DFT results

compound, symmetry, system, method, remark, result
Na2BF5, "I41/amd, No. 141", -, r²SCAN, -, largest normal-mode wavenumber at the simulation cell's Brillouin-zone center 1082 cm^-1
MgAsTe, "Pmn21, No. 31", -, HSE06, -, calculated bandgap energy 0.00 eV
BaGa2Se2Te2, "Cccm, No. 66", -, GGA-PBEsol, -, bulk modulus B0 27 GPa
Y2AlAg intermetallic, "Fm-3m, No. 225", -, optPBE-vdW, -, ΔEf -0.41 eV per atom
niobium indium carbide (Nb2InC), "R-3m, No. 166", cell parameters taken from Zr2InC, GGA-PBEsol, -, intrinsic resistivity at 300 K 41.0 μΩ cm
lead scandium tantalum oxide (Pb2ScTaO6), "P4/mmm, No. 123", cell parameters taken from Pb2AlTaO6, HSE06, -, calculated smallest valence-to-conduction band gap at the same k-point 2.767 eV
Ta5Pd2, I4/mmm, -, LDA, -, density of states within about 0.2 eV of the Fermi energy 0.839 states/eV per atom
magnesium gallium lead nitride (MgGa2PbN4), "I-42m, No. 121", -, GLLB-SC, -, hole effective mass mh* harmonically averaged over directions 0.396 mₑ
RbKCd2Sb2, P-3m1, -, PBEsol+D3(BJ), -, calculated bandgap energy 0.00 eV
Zr3Pt4Sb4, I-42m, -, r²SCAN, -, lowest q = 0 optical phonon frequency ν_opt (minus sign if imaginary) 92.02 cm^-1; average κL at 300 K 7.973 W/mK; lattice thermal conductivity perpendicular to the c axis at 300 K 8.170 W/mK; c-axis lattice thermal conductivity at 300 K 7.578 W/mK; average lattice thermal conductivity of the isotopically pure crystal at 300 K 8.052 W/mK
BaCuZnIn intermetallic, "R3m, No. 160", -, TM, doubtful: it includes the strain energy of another functional's geometry, ΔEf -0.13 eV per atom
Mg4N2ClI, "R-3m, No. 166", -, GGA-PBEsol, -, elastic stiffness c13 24.30 GPa; elastic stiffness c33 142.0 GPa; elastic stiffness c44 26.51 GPa; Poisson's ratio from the Hill-averaged bulk and shear moduli 0.243; longitudinal wave velocity of the polycrystalline aggregate 6.139 km/s; transverse wave speed cT in a polycrystalline solid 3.575 km/s